Compound & Symmetry & System & Functional & Remark & Result \\
\hline
stannous sulfide & P6$_{3}$/mmc, #194 & - & HSE06 & doubtful: it includes the strain energy of another functional's geometry & energy per atom referenced to the Imm2 structure 112.5 meV per atom \\
Cu$_{7}$Al & I4/mmm, #139 & - & r2SCAN & - & crystal density 8.326 g/cm^3; ⟨d$_{NN}$⟩ 2.531 Å; unit-cell parameter a 3.615 Å; cell parameter along the c axis 14.40 Å; mean bond length between the Cu site and its 12 nearest neighbours 2.551 Å \\
Cs2SrSnGeSe4 & Cm, monoclinic & - & AM05 & - & effective mass of electrons 0.39 m0 \\
Cd$_{3}$Mg$_{2}$Te$_{5}$ & R3m, #160 & - & PBEsol & - & effective mass of electrons 0.10 m0 \\
InGa6P3Sb4 & R3m & - & PET-OMat-S (machine-learned potential) & - & bulk modulus B 50 GPa \\
Ti$_{2}$NbWC$_{3}$ & Cm, #8 & - & r2SCAN & - & average volume per atom 11.7 A^3/atom \\
Ru9Pt & P-6m2 & +5.4% shear strain between [1-100] and [11-20] & r2SCAN & - & ⟨d$_{NN}$⟩ 2.616 Å; minimum first-shell coordination distance d$_{min}$ of Pt 2.652 Å; longest Pt–neighbour distance in the first coordination sphere 2.787 Å \\
Fe$_{3}$GeO$_{4}$ & I$\bar{4}$2m, #121 & - & TM & not the ground state & magnetic moment 1.50 μ_B/atom \\
Mo3Au2 & I4/mmm & - & r2SCAN & - & crystal density 13.79 g/cm^3; ⟨d$_{NN}$⟩ 2.706 Å; unit-cell parameter a 3.344 Å; cell parameter along the c axis 14.69 Å; mean bond length between the Mo site and its 14 nearest neighbours 2.938 Å \\
AgSn & P4mm, #99 & - & PBEsol+D3(BJ) & doubtful: it includes the strain energy of another functional's geometry & energy relative to the CsCl-type phase -55.32 meV per atom \\
S$_{2}$As$_{2}$O$_{9}$ & P2$_{1}$/c, #14 & pressure: 1 GPa & optB88-vdW & - & calculated VBM–CBM gap 4.25 eV \\
In4SnSb2Se & Ama2 & - & PET-OMAD-S (machine-learned potential) & - & average volume per atom 33.5 A^3/atom \\
Y$_{2}$CoPdC & P4/mmm, #123 & - & PBEsol+DMFT & - & largest screened d-shell local moment in the paramagnetic phase 0.205 μ_B; max. d-shell μ$_{inst}$ 1.482 μ_B; quasiparticle mass enhancement 1.216 \\
NaAgIn2Se4 & C2 & - & PBEsol & - & unit-cell parameter a 8.901 Å; unit-cell parameter b 11.61 Å; cell parameter along the c axis 6.295 Å; crystal density 4.885 g/cm^3; ⟨d$_{NN}$⟩ 2.626 Å \\
MnRh5Cu2 & I4/mmm & -0.8% biaxial strain in the (100) plane & PET-OMat-S (machine-learned potential) & - & strain energy per atom 1.436 meV per atom; mean biaxial stress (tension positive) -2.154 GPa \\
CaCuAl$_{4}$Ge$_{2}$ & R$\bar{3}$m, #166 & - & PBEsol & - & formation enthalpy -0.33 eV atom⁻¹ \\